DFT results

Au3Cu2In [Cmmm]
functional: r2SCAN+SOC
density of states within about 0.4 eV of the Fermi energy: 0.285 states/eV per atom

Ag5Cu4 [P31m]
functional: HISS
density of states within about 0.4 eV of the Fermi energy: 0.246 states/eV per atom